Calculated properties

F-43m SiGe containing 3.7×10²⁰ cm⁻³ of Pb_Si defects (1.56% of Si sites), ordered alloy, periodically repeated neutral dopants, lattice constants fixed at the undoped r2SCAN values, no SOC
functional: TASK on r2SCAN geometries
remark: not checked against measurements
shift of the valence band edge on doping (aligned at the host's cores): 0.037 eV
spectral weight kept by the valence band edge: 97 %
share of the valence band edge on Pb: 2.3 %
shift of the conduction band edge on doping (aligned at the host's cores): -0.004 eV
spectral weight kept by the conduction band edge: 96 %
share of the conduction band edge on Pb: 1.0 %

Fd-3m germanium host with beryllium impurities at 3.12% occupancy of the Ge site (1.4×10²¹ cm⁻³), regularly spaced neutral dopants, constrained to the pristine r2SCAN cell, no SO coupling, CBM assigned to the L point
functional: TASK on r2SCAN geometries
remark: not checked against measurements
shift of the valence band edge on doping (aligned at the host's cores): 0.264 eV
spectral weight kept by the valence band edge: 96 %
share of the valence band edge on Be: 2.8 %
shift of the conduction band edge on doping (aligned at the host's cores): 0.206 eV
spectral weight kept by the conduction band edge: 95 %
share of the conduction band edge on Be: 1.2 %

heavily doped Si (Fd-3m) with In substituting for 0.781% of the host atoms (3.9×10²⁰ cm⁻³), periodic charge-neutral doping, pristine r2SCAN lattice constants, SOC not included
functional: LAK on r2SCAN geometries
remark: not checked against measurements
shift of the valence band edge on doping (aligned at the host's cores): 0.164 eV
spectral weight kept by the valence band edge: 74 %
share of the valence band edge on In: 9.2 %
shift of the conduction band edge on doping (aligned at the host's cores): 0.026 eV
spectral weight kept by the conduction band edge: 99 %
share of the conduction band edge on In: 0.6 %

2H-WS2 (space group P63/mmc) with Cl replacing 2.08% of the S atoms (7.7×10²⁰ cm⁻³), layered bulk, q = 0 dopants in a periodic supercell, cell fixed at the host r2SCAN+rVV10 lattice, dopant site 3m, spin-orbit coupling not included
functional: TASK on r2SCAN+rVV10 geometries
remark: not checked against measurements; another form is close in energy, and other methods may prefer it; its carriers are neither clearly free nor bound
shift of the valence band edge on doping (aligned at the host's cores): -0.031 eV
spectral weight kept by the valence band edge: 99 %
share of the valence band edge on Cl: 0.2 %
spin splitting of the valence band edge (minority minus majority): 0.024 eV

F-43m GaSb containing 2.7×10²⁰ cm⁻³ of Cd_Ga defects (1.56% of Ga sites), neutral dopants in a periodic supercell, lattice constants fixed at the undoped r2SCAN+rVV10 values, without SOC
functional: r2SCAN meta-GGA
remark: not checked against measurements
shift of the valence band edge on doping (aligned at the host's cores): 0.056 eV
spectral weight kept by the valence band edge: 96 %
share of the valence band edge on Cd: 1.2 %
shift of the conduction band edge on doping (aligned at the host's cores): 0.030 eV
spectral weight kept by the conduction band edge: 97 %
share of the conduction band edge on Cd: 0.1 %

2H-WSe2 (space group P63/mmc) with Cl replacing 1% of the Se atoms (3.2×10²⁰ cm⁻³), bulk layered material, ordered neutral dopants, lattice constants fixed at pristine r2SCAN+rVV10 values, SOC neglected
functional: r2SCAN on r2SCAN+rVV10 geometries
remark: not checked against measurements
shift of the valence band edge on doping (aligned at the host's cores): -0.014 eV
spectral weight kept by the valence band edge: 99 %
share of the valence band edge on Cl: 0.1 %
shift of the conduction band edge on doping (aligned at the host's cores): -0.040 eV
spectral weight kept by the conduction band edge: 94 %
share of the conduction band edge on Cl: 1.5 %

F-43m GaSb containing 5.5×10²⁰ cm⁻³ of Mg_Ga defects (3.12% of Ga sites), neutral dopants in a periodic supercell, lattice constants fixed at the undoped r2SCAN+rVV10 values, without SOC
functional: TASK on r2SCAN geometries
remark: not checked against measurements
shift of the valence band edge on doping (aligned at the host's cores): 0.055 eV
spectral weight kept by the valence band edge: 98 %
share of the valence band edge on Mg: 0.3 %
shift of the conduction band edge on doping (aligned at the host's cores): 0.090 eV
spectral weight kept by the conduction band edge: 93 %
share of the conduction band edge on Mg: 0.0 %

MgZnO2 (Pmc21) with In replacing 12.5% of the Zn atoms, i.e. 2.6×10²¹ In atoms per cm³, ordered alloy, periodically repeated neutral dopants, lattice constants fixed at the undoped r2SCAN values, no SOC
functional: HSE06 on r2SCAN geometries
remark: not checked against measurements
shift of the valence band edge on doping (aligned at the host's cores): -0.116 eV
spectral weight kept by the valence band edge: 95 %
share of the valence band edge on In: 0.3 %
shift of the conduction band edge on doping (aligned at the host's cores): -0.662 eV
spectral weight kept by the conduction band edge: 95 %
share of the conduction band edge on In: 17 %

MgZnO2 (Pmc21) with Al replacing 12.5% of the Zn atoms, i.e. 2.6×10²¹ Al atoms per cm³, ordered alloy, periodically repeated neutral dopants, lattice constants fixed at the undoped r2SCAN values, no SOC
functional: TASK on r2SCAN geometries
remark: not checked against measurements
shift of the valence band edge on doping (aligned at the host's cores): -0.085 eV
spectral weight kept by the valence band edge: 78 %
share of the valence band edge on Al: 0.1 %
shift of the conduction band edge on doping (aligned at the host's cores): -0.187 eV
spectral weight kept by the conduction band edge: 99 %
share of the conduction band edge on Al: 1.9 %

InN (P63mc) with S on 2.78% of the N sites (8.9×10²⁰ cm⁻³), periodic array of neutral dopants, at the undoped r2SCAN lattice, no spin-orbit coupling
functional: TASK on r2SCAN geometries
remark: not checked against measurements
shift of the valence band edge on doping (aligned at the host's cores): -0.041 eV
spectral weight kept by the valence band edge: 97 %
share of the valence band edge on S: 0.7 %
shift of the conduction band edge on doping (aligned at the host's cores): -0.027 eV
spectral weight kept by the conduction band edge: 98 %
share of the conduction band edge on S: 0.9 %

β-Ga2O3 (space group C2/m) doped with 6.3×10²⁰ cm⁻³ Ce substituting for 1.67% of the Ga, r2SCAN cell dimensions of the dopant-free crystal, periodic neutral dopants on 6-coordinate sites with O ligands, spin-orbit effects excluded
functional: TASK on r2SCAN geometries
remark: not checked against measurements; dopant states pin the Fermi level, so the carrier count is an estimate
shift of the valence band edge on doping (aligned at the host's cores): -0.007 eV
spectral weight kept by the valence band edge: 84 %
share of the valence band edge on Ce: 0.5 %
spin splitting of the valence band edge (minority minus majority): -0.001 eV
shift of the conduction band edge on doping (aligned at the host's cores): 0.058 eV
spectral weight kept by the conduction band edge: 96 %

F-43m GaP containing 7.7×10²⁰ cm⁻³ of B_Ga defects (3.12% of Ga sites), periodic charge-neutral doping, pristine r2SCAN lattice constants, SOC not included
functional: r2SCAN meta-GGA
remark: not checked against measurements
shift of the valence band edge on doping (aligned at the host's cores): 0.000 eV
spectral weight kept by the valence band edge: 98 %
share of the valence band edge on B: 0.4 %
shift of the conduction band edge on doping (aligned at the host's cores): -0.040 eV
spectral weight kept by the conduction band edge: 92 %
share of the conduction band edge on B: 2.7 %

GaN (P63mc) with Pb on 2.78% of the Ga sites (1.2×10²¹ cm⁻³), periodic array of neutral dopants, at the undoped r2SCAN lattice, no spin-orbit coupling
functional: r2SCAN meta-GGA
remark: not checked against measurements; its carriers are neither clearly free nor bound
shift of the valence band edge on doping (aligned at the host's cores): 0.007 eV
spectral weight kept by the valence band edge: 93 %
share of the valence band edge on Pb: 0.9 %
spin splitting of the valence band edge (minority minus majority): 0.046 eV

F-43m GaP containing 3.9×10²⁰ cm⁻³ of Cd_Ga defects (1.56% of Ga sites), periodic charge-neutral doping, pristine r2SCAN lattice constants, SOC not included
functional: r2SCAN meta-GGA
remark: not checked against measurements
shift of the valence band edge on doping (aligned at the host's cores): 0.089 eV
spectral weight kept by the valence band edge: 88 %
share of the valence band edge on Cd: 3.0 %
shift of the conduction band edge on doping (aligned at the host's cores): 0.030 eV
spectral weight kept by the conduction band edge: 98 %
share of the conduction band edge on Cd: 0.4 %

cubic SrTiO3 (Pm-3m) with Cl/(Cl+O) = 4.17% (2.1×10²¹ cm⁻³), periodic charge-neutral doping, pristine r2SCAN lattice constants, SOC not included
functional: HSE06 on r2SCAN geometries
remark: not checked against measurements; forms that distort the whole host were lower
shift of the valence band edge on doping (aligned at the host's cores): -0.070 eV
spectral weight kept by the valence band edge: 96 %
share of the valence band edge on Cl: 3.6 %
shift of the conduction band edge on doping (aligned at the host's cores): -0.016 eV
spectral weight kept by the conduction band edge: 85 %
share of the conduction band edge on Cl: 1.1 %